petedunnite (CaZnSi2O6) (space group C2/c), N on O's site, site 8f at 0.15 0.02 0.01 by r2SCAN with HSE06 band edges -> number of unpaired electrons per defect of charge +1 0.00, number of unpaired electrons per defect of charge 0 1, number of unpaired electrons per defect of charge -1 0.00
Cd₀.₁₁₄Mg₀.₈₈₆Te (space group F4̄3m), random mixed crystal by DFT-HSE06 -> energy of the lowest conduction state at X above the VBM 3.51 eV
WS₂ (space group P6̄m2), Sᵢ center by r2SCAN+rVV10 with HSE06 band edges (remark: further charges may be stable) -> charge-state transition level (0/2-) referenced to the VBM 1.48 eV, charge-state transition level (0/2-) under the CBM 0.21 eV
Ba₂AgSb (space group Fm3̄m), v_{Ag} center by DFT-HSE06 -> charge-state transition level (1+/0) referenced to the VBM 0.48 eV, charge-state transition level (1+/0) under the CBM 0.00 eV
B1 ThAs, (100) face, ThAs termination above ThAs by r2SCAN+rVV10 -> workfunction 3.1 eV
Cu2SiTe3 (space group Cc), terbium at the copper position, Wyckoff 4a (0, 0.09, 0), at the chemical potential limit that most favors the defect by r2SCAN+rVV10 with HSE06 band edges (remark: further charges may be stable) -> charge-state +2 formation energy (E_F at the VB maximum) 2.17 eV, charge-state +1 formation energy (E_F at the VB maximum) 2.48 eV, charge-state 0 formation energy (E_F at the VB maximum) 2.69 eV
Bi₄FeS₇ (space group C2/m), (001) face, S termination above Bi by DFT-r2SCAN -> average surface energy 0.19 J/m2, mean surface stress (f_xx + f_yy)/2 (tension positive) -0.2 N/m
TiGe₂O₆ (space group C2/c), Al_{Ti} center by r2SCAN with HSE06 band edges -> number of unpaired electrons per defect of charge +1 0.00, number of unpaired electrons per defect of charge 0 1, number of unpaired electrons per defect of charge -1 0.00